Simulation summary

rhombohedral C4NSc8 (space group R-3m) | r2SCAN | shear modulus 72.8 GPa | Young's modulus 179 GPa | Poisson ratio 0.23 | density 3.40 g/cm³ | hydrostatic bulk modulus 110 GPa | universal anisotropy index 0.42
orthorhombic Cu5Ni6Pt (space group Immm) | r2SCAN | site moments (Pt) 0.25 μB
K3PrHo2Te6 (space group C2/m) | r2SCAN+rVV10 (remark: 4f levels left out) | energy above hull 4 meV/atom | density 5.28 g/cm³ | formation energy with spin-orbit coupling -1.639 eV/atom
Eu3Rh2B2N3 (space group I4/mmm) | r2SCAN | field gradient Vzz (Rh) 10.8 ×10²¹ V/m² | field gradient's asymmetry (Rh) 0.00 | field gradient Vzz (B) -1.93 ×10²¹ V/m² | field gradient's asymmetry (B) 0.00 | quadrupole coupling size (B) 1.89 MHz | highest NQR line (B) 0.947 MHz
trigonal O6PtRbTe (space group P312) | r2SCAN | nearest neighbours (Te–O) 1.95 Å | nearest neighbours (Pt–O) 1.98 Å | nearest neighbours (Rb–O) 2.89 Å
Ca6AgAu (space group I4/mmm) | r2SCAN | bulk modulus 26 GPa
cubic InMgPdPt (space group F-43m) | r2SCAN | electrons per atom (filled shells, Pd 4d) 9.5 | band centre from the Fermi level (filled shells, Pd 4d) -3.17 eV | electrons per atom (filled shells, Pt 5d) 9.2 | band centre from the Fermi level (filled shells, Pt 5d) -3.37 eV | electrons per atom (filled shells, In 5s) 1.2 | band centre from the Fermi level (filled shells, In 5s) -6.65 eV
cubic CoMnSiTi (space group F-43m) | r2SCAN | bulk modulus 239 GPa
C8H8N4O2S (space group Cc) | r2SCAN+rVV10 shifted to the HSE06 gap | refractive index at long wavelengths 1.76 | electronic permittivity 3.09 | refractive index at 589 nm 1.80 | birefringence at long wavelengths 0.269 | birefringence at 589 nm 0.298 | Abbe number 27
triclinic C13H13ClN2O (space group P-1) | r2SCAN+rVV10 | quadrupole coupling size (Cl) 5.64 MHz | highest NQR line (Cl) 2.95 MHz
monoclinic Hf2Sc3Zr (space group P2_1/m) | r2SCAN | interband ε2 (3 eV) 15 | interband ε2 (5 eV) 5.8
orthorhombic Ba2CsI5 (space group Immm) | r2SCAN+rVV10 | mean Bader basin volume (Cs) 44.3 Å³ | mean Bader basin volume (Ba) 28.8 Å³ | mean Bader basin volume (I) 55.5 Å³